rev-vdW-DF2 run on single Mn atom on freestanding 1H-NbS2 monolayer with an S divacancy formed by removing the top and bottom S atoms of one column (remark: the same calculation in r2SCAN+rVV10 missed its lab check) finished: binding energy at the most stable site, relative to the free atom (positive = bound) = 3.56 eV, transition-state energy for penetration relative to the free atom = -1.76 eV, most favorable site energy measured from bulk manganese = 0.38 eV, ΔE_TS for passing through the sheet (ref. bulk Mn) = 2.18 eV, energy of the lowest-energy site referenced to the adatom on the pristine sheet = 0.45 eV, energy of the penetration transition state referenced to the adatom on the pristine sheet = 2.25 eV
HSE06+rVV10 on r2SCAN+rVV10 geometries run on one Al adatom on free-standing monolayer 1H-MoS2 with two S vacancies, one per face at the closest possible separation, under 6% biaxial tensile strain (remark: the same calculation in r2SCAN+rVV10 missed its lab check) finished: binding energy at the most stable site, relative to the free atom (positive = bound) = 5.07 eV, transition-state energy for penetration relative to the free atom = -4.74 eV, energy of the lowest-energy site referenced to the adatom on the pristine sheet = -2.33 eV, energy of the penetration transition state referenced to the adatom on the pristine sheet = -1.99 eV
rev-vdW-DF2 on r2SCAN+rVV10 geometries run on Sc/1T-ZrS2 monolayer with one upper-face S monovacancy (one Sc atom, no substrate) (remark: the same calculation in r2SCAN+rVV10 missed its lab check) finished: binding energy at the most stable site, relative to the free atom (positive = bound) = 4.98 eV, energy of the lowest-energy site referenced to the adatom on the pristine sheet = -0.05 eV
RPBE on r2SCAN+rVV10 geometries run on single Mo atom on free-standing ML 1H-WSe2 with an in-plane Se divacancy, both vacancies in the top face at adjacent sites (remark: the same calculation in r2SCAN+rVV10 missed its lab check) finished: binding energy at the most stable site, relative to the free atom (positive = bound) = 3.71 eV, energy of the lowest-energy site referenced to the adatom on the pristine sheet = -3.46 eV
r2SCAN+rVV10 run on one Li atom on suspended single-layer 1H-MoS2 containing one Mo vacancy (remark: this method missed its lab check) finished: binding energy at the most stable site, relative to the free atom (positive = bound) = 4.50 eV, transition-state energy for penetration relative to the free atom = -3.83 eV, most favorable site energy measured from bulk lithium = -2.88 eV, ΔE_TS for passing through the sheet (ref. bulk Li) = -2.21 eV, energy of the lowest-energy site referenced to the adatom on the pristine sheet = -2.59 eV, energy of the penetration transition state referenced to the adatom on the pristine sheet = -1.92 eV
DFT-r2SCAN run on Cu (Fm-3m, No. 225), substitutional F-P pair (both on Cu sites), supercell of 108 sites, pair distance 3.22 Å, ideal sites 3.57 Å apart, 4 shared host neighbours (remark: this method missed its lab check on indium's pairs in Cu and Ag) finished: binding energy (positive for attraction) = 0.191 eV
r2SCAN+rVV10 run on Ru adatom on a free-standing 1T-HfSe2 monolayer with a nearest-neighbour Se divacancy across the layer, one vacancy in the top and one in the bottom face (remark: this method missed its lab check; the empty opening is metastable) finished: binding energy at the most stable site, relative to the free atom (positive = bound) = 6.79 eV, transition-state energy for penetration relative to the free atom = -5.27 eV, most favorable site energy measured from bulk ruthenium = -0.12 eV, ΔE_TS for passing through the sheet (ref. bulk Ru) = 1.40 eV, energy of the lowest-energy site referenced to the adatom on the pristine sheet = -2.46 eV, energy of the penetration transition state referenced to the adatom on the pristine sheet = -0.93 eV
HSE06+rVV10 on r2SCAN+rVV10 geometries run on one Mo atom on free-standing monolayer GaSe with one Se vacancy in the upper face (remark: the same calculation in r2SCAN+rVV10 missed its lab check) finished: binding energy at the most stable site, relative to the free atom (positive = bound) = 5.07 eV, energy of the lowest-energy site referenced to the adatom on the pristine sheet = -4.38 eV
rev-vdW-DF2 on r2SCAN+rVV10 geometries run on one Pd atom on suspended single-layer 1H-MoSe2 containing one Mo vacancy (remark: the same calculation in r2SCAN+rVV10 missed its lab check) finished: binding energy at the most stable site, relative to the free atom (positive = bound) = 6.00 eV, transition-state energy for penetration relative to the free atom = -5.93 eV, energy of the lowest-energy site referenced to the adatom on the pristine sheet = -3.82 eV, energy of the penetration transition state referenced to the adatom on the pristine sheet = -3.76 eV
rev-vdW-DF2 on r2SCAN+rVV10 geometries run on Cr single atom on pristine 1H-phase MoTe2 monolayer, free-standing (remark: the same calculation in r2SCAN+rVV10 missed its lab check) finished: binding energy at the most stable site, relative to the free atom (positive = bound) = 2.73 eV
PBEsol on rescaled r2SCAN geometries run on Co (Fm-3m), O-O pair (interstitial O), 108-site supercell, 4.30 Å apart, sharing no host neighbours, each O beside 6 Co, parallel moments (remark: not checked against measurements) finished: binding energy (positive for attraction) = -0.012 eV
RPBE on r2SCAN+rVV10 geometries run on one W atom on free-standing graphene with a six-atom hole (one ring) whose 6 rim atoms each carry one F (remark: the same calculation in r2SCAN+rVV10 missed its lab check; a lower state that displaces an atom of the sheet isn't counted) finished: binding energy at the most stable site, relative to the free atom (positive = bound) = 1.47 eV, energy of the lowest-energy site referenced to the adatom on the pristine sheet = -1.42 eV
rev-vdW-DF2 on r2SCAN+rVV10 geometries run on Bi adatom on free-standing h-BN monolayer containing a four-atom nanopore (one N and its three nearest neighbours) with one H attached to each of its 6 rim atoms (remark: the same calculation in r2SCAN+rVV10 missed its lab check) finished: binding energy at the most stable site, relative to the free atom (positive = bound) = 0.24 eV, transition-state energy for penetration relative to the free atom = 2.08 eV, energy of the lowest-energy site referenced to the adatom on the pristine sheet = -0.06 eV, energy of the penetration transition state referenced to the adatom on the pristine sheet = 2.26 eV
RPBE on r2SCAN+rVV10 geometries run on W single atom on pristine 1T-phase HfSe2 monolayer, free-standing (remark: the same calculation in r2SCAN+rVV10 missed its lab check; may not be converged) finished: binding energy at the most stable site, relative to the free atom (positive = bound) = 3.84 eV, transition-state energy for penetration relative to the free atom = -2.47 eV
DFT-r2SCAN run on Al (Fm-3m, No. 225), Ti_Al + B_i defect complex, supercell, N_sites = 108 (remark: not checked against measurements; the interaction reaches far, so further shells and periodic images may matter) finished: E_bind for the most energetically favourable geometry found (positive if bound) = 0.313 eV
RPBE on r2SCAN+rVV10 geometries run on Rh adatom on a free-standing 1T-TiS2 monolayer with a nearest-neighbour S divacancy across the layer, one vacancy in the top and one in the bottom face (remark: the same calculation in r2SCAN+rVV10 missed its lab check; includes a lasting relaxation of the sheet; the empty opening is metastable) finished: binding energy at the most stable site, relative to the free atom (positive = bound) = 4.38 eV, transition-state energy for penetration relative to the free atom = -3.68 eV, energy of the lowest-energy site referenced to the adatom on the pristine sheet = -0.28 eV, energy of the penetration transition state referenced to the adatom on the pristine sheet = 0.41 eV
r2SCAN+rVV10 on rev-vdW-DF2 geometries run on single Hf atom on suspended single-layer 1H-NbS2 with one V_S in the top face (remark: this method missed its lab check; noisy, as this method makes the sheet falsely magnetic; a site away from the opening is lower) finished: binding energy at the most stable site, relative to the free atom (positive = bound) = 7.22 eV, energy of the lowest-energy site referenced to the adatom on the pristine sheet = 0.31 eV
RPBE on r2SCAN+rVV10 geometries run on lone aluminum adatom on suspended monolayer 1H-WS2 with one W and three of its coordinating S atoms missing, cut from the upper surface (remark: the same calculation in r2SCAN+rVV10 missed its lab check) finished: binding energy at the most stable site, relative to the free atom (positive = bound) = 3.77 eV, transition-state energy for penetration relative to the free atom = -2.26 eV, energy of the lowest-energy site referenced to the adatom on the pristine sheet = -3.26 eV, energy of the penetration transition state referenced to the adatom on the pristine sheet = -1.76 eV
r2SCAN+rVV10 run on Fe adatom on substrate-free graphene with a V_2 (divacancy) defect (remark: this method missed its lab check) finished: binding energy at the most stable site, relative to the free atom (positive = bound) = 6.20 eV, most favorable site energy measured from bulk iron = -1.32 eV, energy of the lowest-energy site referenced to the adatom on the pristine sheet = -5.54 eV
PBEsol on rescaled r2SCAN geometries run on Mo (Im-3m, No. 229), defect pair of interstitial oxygen and off-center fluorine substituting for molybdenum, 108-site supercell, F–O distance 2.43 Å, no shared host neighbors, F coordinated by 5 Mo and O by 5 Mo (remark: not checked against measurements; may include binding to the vacancy beside F; the interaction reaches far, so further shells and periodic images may matter) finished: binding energy (positive for attraction) = 2.657 eV
rev-vdW-DF2 on r2SCAN+rVV10 geometries run on one Co atom on suspended single-layer h-BN with a 21.8° tilt GB made of 5-7 rings, B-B bonded (remark: the same calculation in r2SCAN+rVV10 missed its lab check) finished: binding energy at the most stable site, relative to the free atom (positive = bound) = 1.24 eV, transition-state energy for penetration relative to the free atom = -0.17 eV, energy of the lowest-energy site referenced to the adatom on the pristine sheet = -0.68 eV, energy of the penetration transition state referenced to the adatom on the pristine sheet = 0.39 eV
HSE06+rVV10 on r2SCAN+rVV10 geometries run on single Ti adatom on suspended graphene containing a H-passivated divacancy, one H on each of its 4 edge atoms (remark: the same calculation in r2SCAN+rVV10 missed its lab check) finished: binding energy at the most stable site, relative to the free atom (positive = bound) = 2.13 eV, transition-state energy for penetration relative to the free atom = -1.70 eV, energy of the lowest-energy site referenced to the adatom on the pristine sheet = -0.79 eV, energy of the penetration transition state referenced to the adatom on the pristine sheet = -0.36 eV
HSE06+rVV10 on r2SCAN+rVV10 geometries run on one Rh atom on free-standing pristine monolayer 1H-MoS2 (remark: the same calculation in r2SCAN+rVV10 missed its lab check) finished: binding energy at the most stable site, relative to the free atom (positive = bound) = 2.64 eV, transition-state energy for penetration relative to the free atom = 1.19 eV
rev-vdW-DF2 on r2SCAN+rVV10 geometries run on Ir/1T-HfSe2 monolayer with one upper-face Se monovacancy (one Ir atom, no substrate) (remark: the same calculation in r2SCAN+rVV10 missed its lab check) finished: binding energy at the most stable site, relative to the free atom (positive = bound) = 7.49 eV, energy of the lowest-energy site referenced to the adatom on the pristine sheet = -2.11 eV